{"compound": "tetragonal Au4V3Nb", "space_group": "I4/mmm, #139", "method": "r2SCAN", "calculated Eg [eV]": 0.00}
{"compound": "orthorhombic ZnHg2SnTe4", "space_group": "Pmm2, #25", "method": "PBEsol", "remark": "without LO-TO splitting", "highest Γ-point phonon frequency [cm^-1]": 192}
{"compound": "cubic SnRaO3", "space_group": "Pm-3m, #221", "method": "DD-r2SCANH", "calculated Eg [eV]": 2.92}
{"compound": "Be2CdZnTe4", "space_group": "P3m1", "method": "GAM", "volume [Å³ per atom]": 29.1}
{"compound": "trigonal ZrHfSe2Te2", "space_group": "P-3m1, #164", "system": "-1% biaxial strain in the (0001) plane", "method": "r2SCAN+D3(BJ)", "unit-cell parameter a [angstrom]": 3.806, "unit-cell parameter c [angstrom]": 13.13, "volumetric mass density [g/cc]": 6.880, "mean nearest-neighbor separation [angstrom]": 2.777, "shortest Hf–X distance (X in the first shell) [angstrom]": 2.681, "maximum distance from Hf to its first-shell neighbors [angstrom]": 2.681}
{"compound": "trigonal InHgTlCl6", "space_group": "P312, #149", "method": "PBEsol", "remark": "without LO-TO splitting", "highest Γ-point phonon frequency [cm^-1]": 258}
{"compound": "TaZr2", "space_group": "I4/mmm", "method": "MACE-MPA-0 (machine-learned potential)", "volume [Å³ per atom]": 22.0}
{"compound": "Mg2Zn3Se5", "space_group": "R3m", "method": "r2SCAN", "remark": "without LO-TO splitting", "highest Γ-point phonon frequency [cm^-1]": 331}
{"compound": "trigonal Hf3ScO2S2", "space_group": "P3m1, #156", "system": "on the lattice of ScHf3C2S2", "method": "HSE12s", "average DOS within approximately ±0.2 eV of the Fermi level [states/eV per atom]": 0.501}
{"compound": "trigonal AlGaNP", "space_group": "P3m1, #156", "system": "-2.25% uniaxial strain along [11-20]", "method": "SOGGA11", "lowest ω_opt(Γ) (< 0 if imaginary) [cm^-1]": 67.01}
{"compound": "monoclinic SnSiGe5C", "space_group": "Cm, #8", "method": "PBEsol", "VRH shear modulus G [GPa]": 47.42, "E_Hill [GPa]": 118.3, "highest Γ-point phonon frequency of the simulation cell [cm^-1]": 628.5, "mixing enthalpy with respect to Cm SnSi6C and Cm SnGe6C [meV atom⁻¹]": 16.35, "Hill-averaged Poisson ratio": 0.248, "calculated Vickers hardness (empirical relation) [GPa]": 7.160}
{"compound": "tetragonal GaLi4Br5", "space_group": "I4/m, #87", "method": "PBEsol", "compression modulus [GPa]": 27}